DFT results

amorphous Zr70Si30 oxide was studied in r2SCAN (remark: a learned potential made the glass), where its static dielectric constant equals 15.787.
amorphous La46Ti28Ge26 oxide was studied in r2SCAN (remark: a learned potential made the glass), where its static dielectric constant equals 18.700.
non-crystalline Ge18.3Si15O66.7 was studied in r2SCAN (remark: a learned potential made the glass), where its static dielectric constant equals 4.645.
amorphous Ge19Te44S37 was studied in r2SCAN+rVV10 (remark: a learned potential made the glass; the alloy has partly unmixed), where its static dielectric constant equals 23.3.
Within r2SCAN, non-crystalline GeAsSeS (atomic ratio Ge:As:Se:S = 15:9:69:7) (remark: a learned potential made the glass) is found to have a static dielectric constant of 8.033.
non-crystalline Hf21.9Al16.5O47.4N14.2 was studied in r2SCAN (remark: a learned potential made the glass), where its static dielectric constant equals 16.524.
Within r2SCAN, non-crystalline GeSeS (atomic ratio Ge:Se:S = 19:73:8) (remark: a learned potential made the glass) is found to have a static dielectric constant of 8.149.
non-crystalline GeSbSeS (atomic ratio Ge:Sb:Se:S = 29:12:37:22) was studied in r2SCAN (remark: a learned potential made the glass), where its static dielectric constant equals 15.837.
Within r2SCAN, non-crystalline Zr19.3Ti10.2Ta3.3O67.2 (remark: a learned potential made the glass) is found to have a static dielectric constant of 23.316.
non-crystalline Hf20.7Si7.2Al6.5O65.6 was studied in r2SCAN (remark: a learned potential made the glass), where its static dielectric constant equals 13.288.
non-crystalline Zr12.2Al9.4Ti7.3Si5.9O65.1 was studied in r2SCAN (remark: a learned potential made the glass), where its static dielectric constant equals 14.944.
Within r2SCAN, amorphous Zn75In25 oxide (remark: a learned potential made the glass) is found to have a static dielectric constant of 13.074.
Within r2SCAN, amorphous Si57Ca43 oxynitride with 31% N (remark: a learned potential made the glass) is found to have a static dielectric constant of 10.006.
amorphous Zn51In33Mg16 oxide was studied in r2SCAN (remark: a learned potential made the glass), where its static dielectric constant equals 13.138.
Within r2SCAN, non-crystalline Si2AsSe2 (remark: a learned potential made the glass) is found to have a static dielectric constant of 8.484.
non-crystalline Ta22.7Si6.8O70.5 was studied in r2SCAN (remark: a learned potential made the glass), where its static dielectric constant equals 14.046.
non-crystalline La36.7Ti2.8O60.6 was studied in r2SCAN (remark: a learned potential made the glass), where its static dielectric constant equals 24.648.
non-crystalline AsSbSe (atomic ratio As:Sb:Se = 15:38:47) was studied in r2SCAN (remark: a learned potential made the glass), where its static dielectric constant equals 27.235.
non-crystalline InAsSe (atomic ratio In:As:Se = 15:45:40) was studied in r2SCAN (remark: a learned potential made the glass), where its static dielectric constant equals 17.176.
Within r2SCAN, non-crystalline Zn22.3Sn11.8Ga8O57.9 (remark: a learned potential made the glass) is found to have a static dielectric constant of 13.016.
Within r2SCAN, amorphous Ta50Nb32W18 oxide (remark: a learned potential made the glass) is found to have a static dielectric constant of 20.127.
Within r2SCAN, non-crystalline GeSiTe (atomic ratio Ge:Si:Te = 11:23:66) (remark: a learned potential made the glass) is found to have a static dielectric constant of 13.688.
amorphous Ta77Ge13Bi10 oxide was studied in r2SCAN (remark: a learned potential made the glass), where its static dielectric constant equals 16.153.
non-crystalline InGeSbSe (atomic ratio In:Ge:Sb:Se = 7:5:14:74) was studied in r2SCAN (remark: a learned potential made the glass), where its static dielectric constant equals 15.549.
Within r2SCAN, non-crystalline Si20.5Ba13.9Al4.3O61.3 (remark: a learned potential made the glass) is found to have a static dielectric constant of 9.211.
non-crystalline AsTeSe (atomic ratio As:Te:Se = 23:41:36) was studied in r2SCAN+rVV10 (remark: a learned potential made the glass), where its static dielectric constant equals 26.2.
Within r2SCAN, non-crystalline Al12.7Si11.9Ba9.3B8.5O43.2N14.4 (remark: a learned potential made the glass) is found to have a static dielectric constant of 8.830.
non-crystalline In14.1Al8.5Si7.4Sn7.1O62.9 was studied in r2SCAN (remark: a learned potential made the glass), where its static dielectric constant equals 12.075.
non-crystalline Al22.6Sr21.7O55.7 was studied in r2SCAN (remark: a learned potential made the glass), where its static dielectric constant equals 10.488.
Within r2SCAN, non-crystalline Sn19.7Ga9.1Zn9.1O62.1 (remark: a learned potential made the glass) is found to have a static dielectric constant of 13.377.
Within r2SCAN, non-crystalline Zr23.8Al6.5Ti4.1O65.6 (remark: a learned potential made the glass) is found to have a static dielectric constant of 20.833.
Within r2SCAN, non-crystalline Sn16.4Hf10.7Zn5In3.6O64.4 (remark: a learned potential made the glass) is found to have a static dielectric constant of 15.817.